Calculated properties

GGA-PBEsol predicts that Al2GaN4Y in P-42m (-0.5% [001] uniaxial strain) has an orientationally averaged effective hole mass (harmonic average) of 1.652 m₀, a strain energy of 0.109 meV per atom and a tension-positive uniaxial stress of -0.539 GPa.
GGA-PBE gives Sn2HfGeAs4 in Cm (remark: doubtful: the gap is so narrow that the bands may be inverted) an orientationally averaged effective hole mass (harmonic average) of 0.659 m₀.
GGA-PBE gives ordered InTe0.125Se0.125S0.75 in Cm (-0.5% isotropic strain within the (010) plane) an orientationally averaged effective hole mass (harmonic average) of 0.845 m₀.
GGA-PBE gives aluminum telluride in R3 ([1-100]–[0001] shear strain: +3%) (remark: doubtful) an orientationally averaged effective hole mass (harmonic average) of 0.479 m₀.
GGA-PBE gives wurtzite GaP in P63mc an orientationally averaged effective hole mass (harmonic average) of 0.242 m₀, a Hill-averaged shear modulus G_H of 50.58 GPa, a Young's modulus (Voigt–Reuss–Hill average) of 124.4 GPa, an elastic constant C11 of 150.4 GPa and an elastic constant C12 of 46.87 GPa. In experiments on GaP (F-43m), the hole mass is 0.67 m_e (300 K), the shear modulus is 56.5 GPa and the Young's modulus is 140 GPa.
r²SCAN gives ordered SrZr0.5Ti0.5O3 in Fm-3m (-2% isotropic strain within the (111) plane) an orientationally averaged effective hole mass (harmonic average) of 1.233 m₀, a strain energy of 11.32 meV per atom and a mean biaxial stress (tension positive) of -6.804 GPa.
r2SCAN+rVV10 predicts that ordered GaSe0.75S0.25 in P3m1 (-3% isotropic strain within the (0001) plane) has an orientationally averaged effective hole mass (harmonic average) of 0.401 m₀.
r²SCAN gives O5SSn2 in C2/m (lattice fixed to that of Pb2SO5) an orientationally averaged effective hole mass (harmonic average) of 1.987 m₀.